Calculated properties

r2SCAN run on Mn24Fe5 in Fmm2, No. 42 finished: rigidity modulus = 45 GPa, modulus of elasticity = 111 GPa
r2SCAN run on SrCdSi2P4 in I-4, No. 82 finished: rigidity modulus = 23 GPa, modulus of elasticity = 61 GPa